When a Ge atom (bonded to 2 Si at 2.38 Å and 2 Ge at 2.42 to 2.44 Å; 4.4 Å from the defect's centre; 0.7 Å into the Si0.5Ge0.5 from the interface) at interstitial H (charge -1; 0.5 Å into the Si from the interface) in a stack of pseudomorphic Si0.5Ge0.5 on Si(001) is calculated with HSE06 ΔSCF (remark: atoms' shifts narrowly missed their lab check; one small model of the interface), the core-level Ge 2p binding-energy shift (relative to the mean line inside the Si0.5Ge0.5 without the defect) is -0.22 eV.